First-principles data

1. diamond-cubic germanium, O–vacancy complex (O(i)–Va(Ge)), at the measured lattice, charge -1, spin 1/2, about Cs symmetry, nucleus: Ge with 4 Ge at 2.45 to 2.49 Å, 4.3 Å from the atom with the most spin: PBEsol on HSE06 geometries (remark: probably depends on the cell's size; sensitive to the k-mesh; the isotropic part lacks core polarization) isotropic ⁷³Ge hyperfine coupling a -10.7 MHz, axial ⁷³Ge hyperfine coupling b (A∥ = a + 2b) -1.48 MHz
2. CH3 adsorbed on Pt(111), cell cross-section 1.29 nm^2: optB88-vdW//rev-vdW-DF2 mean adsorption energy per adsorbate (negative if bound) (10.1 per nm²) -1.83 eV, mean adsorption energy per adsorbate (negative if bound) (10.9 per nm²) -1.68 eV
3. wurtzite GaN with Sr on 4.17% of the cation sites and Si on 4.17% of the cation sites, stress-free, one quasi-random Ga44Sr2Si2N48 cell: r²SCAN+rVV10 (remark: not checked against measurements) electromechanical coupling kt² 1.6 %
4. reaction Ni(tmeda)Cl2(g) + 5/2 SiH3N(CH3)2(g) → NiSi2(s) + tmeda(g) + 1/2 SiCl4(g) + 5/2 CH3NCH2(g) + 5 H2(g), tmeda: tetramethylethylenediamine: ωB97M-V with measured sublimation enthalpies and rev-vdW-DF2's formation energy of the solid (remark: this method missed its lab check) reaction enthalpy at 298 K 1.76 eV
5. reactant complex (RC) for the insertion reaction SiH(CH3)3 + SiHCl → CH3Si(CH3)2SiH2Cl in the gas phase, in the singlet electronic state: ωB97X-D3(BJ) Si-H distance (bond that the reaction breaks) 1.57 Å, Si-H Mayer bond order (bond that the reaction breaks) 0.57, Si-Si distance (bond that the reaction forms) 2.95 Å, Si-Si Mayer bond order (bond that the reaction forms) 0.26, Si-H distance (bond that the reaction forms) 1.73 Å, Si-H Mayer bond order (bond that the reaction forms) 0.36
6. tantalum (Im-3m, No. 229), under uniaxial tension along [111], all other stress components relaxed: DFT-r2SCAN (remark: the structure may change to another form before the highest stress) strain energy (at 9.4% tensile strain) 80.9 meV/atom, strain energy (at 10% tensile strain) 88.8 meV/atom, strain energy (at 12.5% tensile strain) 122.5 meV/atom, strain energy (at 15% tensile strain) 161.7 meV/atom, strain energy (at 17.5% tensile strain) 207.3 meV/atom, strain energy (at 20% tensile strain) 258.6 meV/atom
7. the gas-phase reaction ZnH(OMe) → ZnH2 + HCHO: transition-state theory on ωB97M(2)//PBE0-D3(BJ) (remark: not checked against measurements) log10 of the high-pressure rate constant in s⁻¹ (200 °C) -4.7, log10 of the high-pressure rate constant in s⁻¹ (300 °C) -1.5, log10 of the high-pressure rate constant in s⁻¹ (400 °C) 0.7
8. NbAs (I41md), free-standing 0.52 nm thick (100) film, 3 atomic layers, 300 K, current along [010]: RPBE on rescaled r²SCAN geometries (remark: not checked against measurements; very sensitive to the Fermi level) ballistic conductance per width 2.20 G₀/nm, ballistic conductance per cross-sectional area 0.324 ×10¹⁵ S/m², ratio to the bulk's ballistic conductance per area 6.07, ratio to the bulk's conductivity (at the same constant relaxation time) 2.67, share of the ballistic conductance in the majority spin channel 45 %
9. clean monoclinic WO3(001), ordered monolayer of the thiol C10H5F17S (R-SH → RS* + H*, R = 1H,1H,2H,2H-perfluorodecyl, H* on a surface anion), surface density 3.69 molecules per nm², 2 in each cell: BEEF-vdW on rev-vdW-DF2 geometries (remark: not checked against measurements; protons moved, so the layer isn't quite the equation's product) reaction energy per molecule (from the uncoated surface and the gas, negative if favourable) -1.46 eV
10. [Ge(C2H3O2)(OH)3(H2O)] = [Ge(C2H3O2)(OH)4]⁻ + H⁺ in aqueous solution, ligand, in any protonation state: acetate: ωB97M-V/SMD//B3LYP-D4 with 12 explicit outer waters (remark: this method missed its lab check; the method's mean absolute error on like measurements is 1.6 log units) pKa at 25 °C 2.9, standard Gibbs energy of reaction at 25 °C 16.8 kJ/mol
11. a Si dangling bond (backed by three Si) near the interface of HfSiO4 on Si(001), 0.5 Å into the Si from interface 2, the lower (001) face of Si against HfSiO4, total charge 0, reaction: Si• + H2 → Si-H + H: RPBE + transition-state theory with a kT/h prefactor (remark: one path at one site in one model; the released atom ends up bonded, not free; an end point may not be fully relaxed; more than one step, with one saddle converged; the same calculation in HSE06 missed its lab check) log10 of the zero-point-corrected forward rate per second (at 125 °C) 0.7, log10 of the zero-point-corrected forward rate per second (at 400 °C) 5.9
12. hydroxylated monoclinic ZrO2(-111), with 4.5 bridging OH per nm², reaction [C5H13O2Si]* + Ru(tmm)(CO)3 → [C5H13O2Si]Ru(tmm)(CO)2* + CO (Ru(tmm)(CO)3 = tricarbonyl(trimethylenemethane)ruthenium) at a full inhibitor layer of trimethoxy(propyl)silane (bound by Si(nPr)(OMe)3 + H* → SiC5H13O2* + CH4O; 2.3 per nm²), less one molecule per cell,, 1.33 nm² cell, gas at 10 Pa: transition-state theory on optB88-vdW//r²SCAN+rVV10 (remark: not checked against measurements; from a constrained structure, not a true saddle; the final products' energy is unknown; with estimated vibrations) log10 of the net rate per site in s⁻¹, ignoring competing reactions (150 °C) -30.4, log10 of the net rate per site in s⁻¹, ignoring competing reactions (250 °C) -23.3, log10 of the net rate per site in s⁻¹, ignoring competing reactions (350 °C) -19.5
13. gas-phase dissociative electron attachment e⁻ + MoCp(CO) → Mo(CO) + Cp⁻: PBE0-D3(BJ)//ωB97X-D3(BJ) (remark: not checked against measurements; a ground state's spin is unsure) thermochemical threshold energy at 0 K 2.25 eV
14. (11-21)/(11-21) symmetric tilt interface with common [1-100] axis between two grains of hcp Ti: DFT-r2SCAN (remark: r2SCAN puts another bulk phase lower; a lower structure may exist; may depend on the cell's size) radius of the largest interstitial hole, to the nearest nucleus 2.02 Å
15. the gas-phase dissociation Sb(OH)3 → Sb(OH)2 + OH: B2GP-PLYP-D3(BJ)//ωB97X-D3(BJ) (remark: not checked against measurements) bond dissociation energy at 0 K 3.82 eV
16. amorphous Ta2O5 surface with an OH density of 4.7 nm⁻², bis(ethylcyclopentadienyl)ruthenium adsorbed on a full inhibitor layer of acetic acid (bound by AcOH + OH* → C2H3O2* + H2O; 3.9 per nm²), surface cell area 1.27 nm², p = 10 Pa: transition-state theory on ωB97M-V//r²SCAN+rVV10 (remark: not checked against measurements; one patch of a glass that a learned potential made; the slab has a lower form; with estimated vibrations) log10 of the equilibrium fractional coverage by the intact molecule, ignoring reactions (250 °C) -6.1
17. amorphous phase of In-Ga-Zn-O with 2:3:1 cation stoichiometry, In atom (bonded to 6 O; 2.60 Å from the defect) at interstitial H (charge -1; as a hydroxyl; nearest metals Ga at 2.4 Å, In at 2.6 Å, Ga at 2.6 Å, In at 3.0 Å and Zn at 3.1 Å): DFT-r2SCAN (remark: not checked against measurements; a learned potential made the glass; metals trap two of the electrons, and in HSE06 such forms are almost never as stable as charge +1; without the cell's charged background, about 0.2 eV higher per unit of positive charge; with the core hole its sign may differ) initial-state In 1s binding-energy shift (relative to its element's mean in the defect-free film) -0.45 eV, initial-state In 1s binding-energy shift (relative to the same atom without the defect) 0.23 eV
18. atomic H adsorbed on Rh(111) precovered with 4.0 NH per nm², 1.01 nm² cell: rev-vdW-DF2 shortest bond from adsorbate H to surface Rh 1.84 Å
19. 4H-SiC (P63mc) doped with 7.6×10²⁰ cm⁻³ Sb (1.56% of the Si sublattice), periodically repeated neutral dopants, h site coordinated by 4 C, r2SCAN lattice constants of the pristine host, site symmetry 3m, no SOC: LAK on r²SCAN geometries (remark: the same calculation in HSE06 missed its lab check; another form is close in energy, and other methods may prefer it) calculated change in the band gap (undoped host with as many electrons in jellium) -0.019 eV, optical effective mass (undoped host with as many electrons in jellium) 0.432 m_e, unscreened plasma energy (undoped host with as many electrons in jellium) 1.55 eV
20. clean Cu(111) surface, H2O adsorbed on a full inhibitor layer of ethanol (bound by EtOH → C2H5O* + ½ H2; 4.7 per nm²), simulation cell cross-section 1.48 nm²: r²SCAN+rVV10 (remark: includes a rearrangement of the surface) shortest distance from the molecule's O to the surface's Cu 2.11 Å, shortest distance from the molecule's H to the surface's O 1.60 Å, elongation of the molecule's most stretched O-H bond on adsorption 4 %, net Bader charge of the adsorbed molecule 0.01 e
21. adsorbed AlCl3 on rutile TiO2(110) after chlorination to 2.6 terminal plus 2.6 bridging Cl per nm², molecularly adsorbed at 0.87 per nm²: HSE06-D3//r²SCAN+rVV10 (remark: not checked against measurements; depends on the slab's thickness) adsorption energy (against half a free Al2Cl6 molecule) -1.25 eV
22. breaking of the Si-N bond by NH2O⁻(aq) in SiN_x modeled as the cluster Si(NH2)2F-NHSiH3, 3 additional explicit H₂O, etchant at 1 mol L⁻¹, associative reaction path: PBE0-D3(BJ)/SMD//B3LYP-D4 (remark: this method missed its lab check; in ωB97M-V/SMD it lies below a neighboring minimum, so is no barrier from that side; the vibrations don't confirm a saddle) Gibbs energy of the fifth transition state relative to the separated reactants (Si-N breaks, 25 °C) 38.9 kJ/mol
23. Rh_3 adsorbed on the (2×2) O(hcp)/Ru(0001) surface at 0.25 ML O coverage, lowest-energy geometry found, no chemical reaction with the support: r²SCAN+rVV10 (remark: this method missed its lab check; rests on an intact structure that is metastable against reacting with the surface; the slab's magnetism may be an artefact) energy per atom relative to the bulk metal 1.19 eV, binding energy per atom against free atoms (positive if bound) 4.60 eV
24. single Ir adatom on a free-standing pristine 1H-MoSe2 monolayer: RPBE on r²SCAN+rVV10 geometries (remark: not checked against measurements) barrier to pass through the sheet from where it lands 1.48 eV, barrier to pass through the sheet from its deepest site 1.28 eV
25. amorphous phase of In-Ga-Zn-O with 5:1:3 cation stoichiometry, O atom (bonded to 3 In and 1 Zn; 2.83 Å from the defect) at an O vacancy holding one H (charge +1; as H on metal; the missing O was bonded to 2 In, 1 Ga and 1 Zn; nearest metals In at 2.0 Å, In at 2.2 Å, Zn at 2.5 Å, Ga at 2.8 Å and Zn at 3.6 Å): HSE06 on r²SCAN geometries (remark: such values missed their lab check; a learned potential made the glass; the structure isn't a minimum in HSE06) quadrupole coupling C_Q of ¹⁷O 1.91 MHz
26. NH2/H-terminated Si(100)-(2×1) (one of each per dimer, all NH2 on the same side of the dimer row), band of the antisymmetric Hf-Cl stretch of Cl bonded to Hf (mixed with the motion of the slab's own bonds; one mode per cell) at the reacting site after the step N-H* + HfCl4 → N-HfCl3* + HCl, supercell cross-section 1.2 nm²: rev-vdW-DF2 (remark: the product may have lower forms) mean length of the stretching bonds 2.416 Å
27. aqueous conversion of [Cd(CH2N5)(H2O)5]⁺ (distorted octahedral, singlet, ligand bound by 1 ring N) to [Cd(CH2N5)(H2O)5]⁺ (octahedral, singlet, ligand bound by 1 ring N), ligand, in any protonation state: 5-aminotetrazolate: LC-ωPBE-D3(BJ)/SMD//B3LYP-D4 with no outer waters (remark: not checked against measurements) standard Gibbs energy change at 25 °C -2.0 kJ/mol
28. gaseous CH4, name: methane: binary-encounter-Bethe (BEB) theory on Hartree-Fock orbitals with an ωB97M-V threshold (remark: not checked against measurements) total electron-impact ionization cross section at 15 eV 0.157 Å², total electron-impact ionization cross section at 20 eV 1.08 Å², total electron-impact ionization cross section at 30 eV 2.34 Å², total electron-impact ionization cross section at 50 eV 3.36 Å², total electron-impact ionization cross section at 70 eV 3.57 Å², total electron-impact ionization cross section at 100 eV 3.46 Å²
29. otherwise H-covered Si(110), reaction SiH4(g) → SiH3* + H* (dissociative adsorption) at two bonded surface atoms (bare Ge and bare Ge), 1.25 nm² cell: r²SCAN+rVV10 zero-point correction to the activation barrier (from the adsorbed state) -0.02 eV, zero-point correction to the transition-state energy (relative to the separated reactants) 0.02 eV, zero-point correction to the adsorption energy before reaction 0.04 eV, zero-point correction to the reaction energy (from the separated reactants to the product) 0.06 eV
30. (110) surface of NiAl with 6.5 terrace Cl per nm², etch step *NiCl + *Cl → NiCl2(g) (the Ni is an adatom, and takes Cl from the terrace), 0.92 nm^2 surface supercell: r²SCAN+rVV10 Bader charge of the reacting Cl atom at the transition state -0.76 e
31. slab model of the tetragonal HfO2 (101) surface (P42/nmc, free-standing, 6 cation layers), indexed on a 3.6 × 3.6 × 5.2 Å cell, bare, doped with 1 Al for Hf and 1 F for O per 45 Å² cell, dopants in the outermost cation layer: r²SCAN on r²SCAN+rVV10 geometries (remark: the same calculation in r2SCAN+rVV10 missed its lab check; the doped film is only metastable; the doped film is only metastable with the dopants in the middle) segregation energy from the film's middle (negative if favorable) -1.042 eV per Al
32. the reaction SiOC(CF3)(CHC(CF3)(O))* → hfac* + Si* on Ir(211), hfac: hexafluoroacetylacetonate: harmonic transition-state theory on rev-vdW-DF2 (remark: this method missed its lab check on barriers) log10 of the forward rate constant in s⁻¹ (200 °C) 0.9, log10 of the forward rate constant in s⁻¹ (300 °C) 3.1, log10 of the forward rate constant in s⁻¹ (400 °C) 4.7, log10 of the backward rate constant in s⁻¹ (300 °C, per site at unit coverages) 5.0